{"compound": "Dy4Mg2ZrGeO12", "space_group": "P-1", "system": "U: 5, valence: 3", "method": "r²SCAN+U, with Dy³⁺ and U = 5 eV", "uppermost filled 4f level position calculated with r2SCAN + Hubbard U [eV]": -1.4, "energy position of the first unoccupied 4f state from r²SCAN+U [eV]": 4.9}
{"compound": "Tb12P3Se10", "space_group": "R3", "system": "U: 5, valence: 3", "method": "r²SCAN+U, with Tb³⁺ and U = 5 eV", "uppermost filled 4f level position calculated with r2SCAN + Hubbard U [eV]": -4.7, "energy position of the first unoccupied 4f state from r²SCAN+U [eV]": 1.4}
{"compound": "GdNb3O6", "space_group": "P6_322", "system": "U: 5, valence: 3", "method": "r²SCAN+U, with Gd³⁺ and U = 5 eV", "uppermost filled 4f level position calculated with r2SCAN + Hubbard U [eV]": -8.3, "energy position of the first unoccupied 4f state from r²SCAN+U [eV]": 3.6}
{"compound": "Tb4Ga2O9", "space_group": "P2_1/c", "system": "U: 5, valence: 3", "method": "r²SCAN+U, with Tb³⁺ and U = 5 eV", "uppermost filled 4f level position calculated with r2SCAN + Hubbard U [eV]": -0.3, "energy position of the first unoccupied 4f state from r²SCAN+U [eV]": 5.8}
{"compound": "NdInO3", "space_group": "P6_3cm", "system": "U: 5, valence: 3", "method": "r²SCAN+U, with Nd³⁺ and U = 5 eV", "uppermost filled 4f level position calculated with r2SCAN + Hubbard U [eV]": -1.6, "energy position of the first unoccupied 4f state from r²SCAN+U [eV]": 5.3}